DFT results

PBEsol gives the band of the Si-Si stretch of SiH3 bonded to Si (mixed with the motion of the slab's own bonds; 2 modes per cell) at the reacting site after the step Si2H6(g) → SiH3* + SiH3* (at an adatom and the nearest rest atom (bare Si and bare Si)) on clean Si(111)-2×2 with adatoms (1.5 nm² cell) (remark: not checked against measurements; the product may have lower forms; less sure, as it couples to atoms that were held; rough, from few k-points) an absolute IR intensity A per cell (E ∥ surface, both directions summed) of 0.1 km/mol.